Stillinger-Weber (force field) predicts that Hg3SSeTe (space group Imm2, #44) has a Voigt–Reuss–Hill shear modulus of 17.11 GPa, a Young's modulus (Voigt–Reuss–Hill average) of 46.18 GPa, a ν$_{H}$ of 0.350, an aggregate compressional wave velocity V$_{P}$ of 3.025 km s⁻¹, a polycrystalline transverse sound velocity of 1.455 km s⁻¹ and an elastic Debye temperature θ$_{D}$ of 158.9 K.
revPBE0 predicts that Cu2Ge3O8 (space group C2/m) (remark: not the ground state) has a volume of 10 Å³ per atom.
LDA gives YNiAuZn (space group R3m) (remark: without LO-TO splitting) a highest-frequency Γ mode without LO–TO splitting of 237 1/cm.
r2SCAN+SOC predicts that ZrVW2N2 (space group Amm2) has a volume of 13 Å³ per atom.
PBEsol gives ScPt$_{2}$Al$_{3}$ (space group P6/mmm) a DOS within ~0.2 eV of E$_{F}$ of 0.433 states/eV per atom, a Voigt–Reuss–Hill shear modulus of 73.61 GPa, a Young's modulus (Voigt–Reuss–Hill average) of 188.9 GPa, a C$_{11}$ of 213.7 GPa, a C$_{12}$ of 90.74 GPa and a C$_{13}$ of 96.48 GPa.
SCAN+rVV10 predicts that LuZnPO (space group R-3m) has a CBM effective mass of 0.33 mₑ.
r²SCAN predicts that RuGe (space group Pm-3m) has an aggregate compressional wave velocity V$_{P}$ of 5.619 km s⁻¹, a polycrystalline transverse sound velocity of 2.697 km s⁻¹ and an elastic Debye temperature θ$_{D}$ of 377.9 K.
PET-OMat-S (machine-learned potential) gives W$_{2}$Pt$_{3}$ (space group I4/mmm) a volume of 16 Å³ per atom.
HSE06 gives InGa$_{2}$AlO$_{6}$ (space group R-3) a lowest Γ-point phonon frequency excluding acoustic modes (imaginary reported as negative) of 116.9 1/cm.
r²SCAN predicts that Cs$_{3}$RbAu$_{2}$AsP (space group Pm) (on the lattice of Cs3KAu2AsP) has a lowest Γ-point phonon frequency excluding acoustic modes (imaginary reported as negative) of 35.05 1/cm.
rVV10 predicts that Hf$_{3}$TeSe$_{2}$H$_{3}$I$_{3}$ (space group Cm) has a formation energy per atom of -1.0 eV/atom.
r²SCAN predicts that In3AlAs2Sb2 (space group P3m1) (-2% uniaxial strain along [0001]) has a volume of 30 Å³ per atom.
optB88-vdW gives Cu$_{2}$IrMg (space group P4/mmm) a DOS within ~0.2 eV of E$_{F}$ of 0.523 states/eV per atom and a mean Fermi velocity ⟨v$_{F}$⟩ of 5.096 10⁵ m/s.
r²SCAN gives Nb$_{2}$Co$_{3}$Rh$_{3}$ (space group Fmmm) a formation energy per atom of -0.3 eV/atom.
rVV10 predicts that Sn$_{3}$PtS$_{6}$Se$_{2}$ (space group P3m1) (+1.2% uniaxial strain along [11-20]) has a lowest Γ-point phonon frequency excluding acoustic modes (imaginary reported as negative) of 16.43 1/cm.
HSE06 gives La2AgCu (space group P4/mmm) a bulk modulus K of 50 GPa.
HSE06 gives La$_{2}$PtTe (space group R-3m) a DOS within ~0.2 eV of E$_{F}$ of 0.393 states/eV per atom, a mean Fermi velocity ⟨v$_{F}$⟩ of 2.893 10⁵ m/s, a Voigt–Reuss–Hill shear modulus of 22.55 GPa, a Young's modulus (Voigt–Reuss–Hill average) of 60.24 GPa, a C$_{11}$ of 90.55 GPa and a C$_{12}$ of 40.47 GPa.
HSE06 gives CuInGeO$_{4}$ (space group I-4) a volume of 15 Å³ per atom.
optB88-vdW predicts that MnFe2Co3 (space group P2/m) (remark: doubtful: it includes the strain energy of another functional's geometry) has a formation energy per atom of 0.1 eV/atom.
HSE06 predicts that Y$_{3}$O$_{4}$Br (space group P4/mmm) has a calculated bandgap energy of 2.9 eV.
SOGGA gives Cu$_{4}$P (space group I4/m) (on the lattice of Cu4As) a DOS within ~0.2 eV of E$_{F}$ of 0.316 states/eV per atom.
WC predicts that Au2AgZn (space group P4/mmm) (at 16 GPa) has a DOS within ~0.2 eV of E$_{F}$ of 0.255 states/eV per atom and a mean Fermi velocity ⟨v$_{F}$⟩ of 12.22 10⁵ m/s.
PBEsol gives NbGe$_{2}$ (space group I4/mmm) an elastic Debye temperature θ$_{D}$ of 505.6 K.
PET-OMAD-S (machine-learned potential) gives CaZnGe (space group P4/nmm) (remark: without LO-TO splitting) a highest-frequency Γ mode without LO–TO splitting of 214 1/cm.